DFT results

Within DFT (r2SCAN), PdAg$_6$Au$_2$ (#12) is found to have a reflectance (450 nm) of 59 %, a reflectance (550 nm) of 69 %, a reflectance (633 nm) of 76 % and a reflectance (650 nm) of 78 %.

Within DFT (r2SCAN), Sr$_2$CaAg$_2$Al$_7$ (#166) is found to have a reflectance (450 nm) of 58 %, a reflectance (550 nm) of 58 %, a reflectance (633 nm) of 62 % and a reflectance (650 nm) of 63 %.

LaPd$_2$Au (#51) was studied in DFT (r2SCAN), where its reflectance (450 nm) equals 47 %, its reflectance (550 nm) equals 50 %, its reflectance (633 nm) equals 55 % and its reflectance (650 nm) equals 55 %.

Within DFT (r2SCAN), Mg$_2$Zn$_5$ (#72) is found to have a reflectance (450 nm) of 81 %, a reflectance (550 nm) of 81 %, a reflectance (633 nm) of 78 % and a reflectance (650 nm) of 78 %.